DFT results

Task: estimate the r²SCAN result for FeMnNi6 (No. 123).
Answer: magnetic moment 1.37 μB per atom

Task: estimate the GGA-PBE result for ordered Sc0.5In0.5N (No. 8) (-2.25% uniaxial strain along [010]).
Answer: lattice constant a 16.89 Å, lattice constant b 3.204 Å, lattice constant c 5.700 Å, density 6.418 g/cm³, mean distance to the nearest neighbour 2.262 Å and shortest distance from In to its first shell of neighbours 2.305 Å